DFT results

## Sr2IrPt3Sb4 (P-4m2)
r²SCAN results
strontium 4d density of states at the Fermi energy per eV per strontium atom: 0.41
iridium 5d density of states at the Fermi energy per eV per iridium atom: 1.11
platinum 5d density of states at the Fermi energy per eV per platinum atom: 0.36
antimony 5s density of states at the Fermi energy per eV per antimony atom: 0.081
antimony 5p density of states at the Fermi energy per eV per antimony atom: 0.44

## InMoRh₂ (P4/mmm, no. 123)
r²SCAN results
rhodium 4d density of states at the Fermi energy per eV per rhodium atom: 0.44
molybdenum 4d density of states at the Fermi energy per eV per molybdenum atom: 0.91
indium 5s density of states at the Fermi energy per eV per indium atom: 0.020
indium 5p density of states at the Fermi energy per eV per indium atom: 0.14

## AuPdTi₂ (P4/mmm, no. 123)
r²SCAN results
titanium 3d density of states at the Fermi energy per eV per titanium atom: 1.15
palladium 4d density of states at the Fermi energy per eV per palladium atom: 0.22
gold 5d density of states at the Fermi energy per eV per gold atom: 0.16

## Zn₄Pd₄Sr₃ (I-43m, no. 217)
r²SCAN results
strontium 4d density of states at the Fermi energy per eV per strontium atom: 0.92
palladium 4d density of states at the Fermi energy per eV per palladium atom: 0.21
zinc 3d density of states at the Fermi energy per eV per zinc atom: 0.011